First-principles data

L12 NbCo3 by r²SCAN => E(lowest non-FM order) − E(FM) 24 meV per magnetic atom
Ga2PBr3 in I-42d by r²SCAN => K_0 19 GPa
LaNi2 in P6/mmm by r²SCAN => theoretical density 7.41 g/cc, E_compound − E_competing phases 13 meV/atom, atomization energy per atom 4.68 eV/atom, DOS(E_F) 0.43 per eV per atom
triclinic V8O15 in P-1 by r²SCAN => magnetic moment per atom 0.43 μ_B/atom
(110) monoclinic Sr16PdSn7O32 surface in P2/m by r²SCAN (remark: may be polar) => surface formation energy 1.28 J m⁻²
tetragonal TlSc(AsO4)2 in I-4m2 by HSE => calculated smallest direct band-gap energy E_g,dir 3.77 eV, calculated fundamental gap including spin–orbit effects 3.65 eV
monoclinic ThSn2O6 in C2/m by r²SCAN => shear modulus 62 GPa, E 164 GPa
monoclinic LaGa6 in C2/m by r²SCAN => heat of formation -0.42 eV/atom
monoclinic MgIn2SnN4 in Pc by DD-r²SCANH with spin-orbit coupling => calculated bandgap 1.76 eV
hexagonal KMo35Sb14P28 in P-6 by r²SCAN+rVV10 => average volume per atom 18.5 Å3/atom
rhombohedral CaAu3Ta6Nb5O30 in R3 by r²SCAN => theoretical density 7.92 g/cc, E_compound − E_competing phases 50 meV/atom, atomization energy per atom 6.65 eV/atom
Ba2PbB6O12 in R-3 by r²SCAN => shear modulus 20 GPa, E 53 GPa